First-principles data

Within PBEsol on HSE06 geometries, Ca on Ga's site next to F on N's site in wurtzite GaN (P63mc) (charge 0, spin 1/2, about C1 symmetry, nucleus: Ga with 3 N at 1.96 Å, with the most spin) (remark: this charge is never the stable one; the isotropic part lacks core polarization) is found to have an isotropic ⁶⁹Ga hyperfine coupling a of 1835 MHz and an axial ⁶⁹Ga hyperfine coupling b (A∥ = a + 2b) of 83.9 MHz.